DFT results

Ba2Ac3AsS4 (space group I4/mmm), (001)-oriented surface | DFT (r2SCAN) | workfunction: 1.2 eV
Al4V2O9 (aluminum vanadium oxide) (space group P-3c1) | HSE06 (on a learned potential's structures, which DFT didn't relax again where its forces were small, with any size correction from that potential's own relaxations, and in HSE06's lattice) (remark: here with no correction for the supercell's size) | HSE06 hybrid-functional 3D percolation barrier for oxygen vacancy hopping: 1.65 eV
RhRu3Te8 (rhodium ruthenium telluride) (space group R-3) | DFT (r2SCAN) | shear modulus μ: 79 GPa | Young modulus: 193 GPa
OsAs2Se (space group P1) | DFT (r2SCAN) | ρ_calc: 8.84 g cm⁻³ | energy relative to the most stable decomposition products: -15 meV per atom | cohesive energy per atom: 4.37 eV/atom
NaAgAl2O4 (sodium silver aluminum oxide) (space group Pc) | r2SCAN+rVV10 | calculated band-gap energy: 2.1 eV
LiMgMnIn13GaAs16 (space group P1) | r2SCAN+rVV10 | shear modulus μ: 26 GPa | Young modulus: 67 GPa
CuSi2BN4 (space group Pmn2_1) | hybrid DFT (HSE06) | formation energy: -0.8 eV/atom
CuF2 (space group Pnnm), (110) surface | HSE06, as a correction to r2SCAN+rVV10 | HSE06 ionisation potential (IP): 9.07 eV | HSE06 electron affinity of the most stable surface: 4.90 eV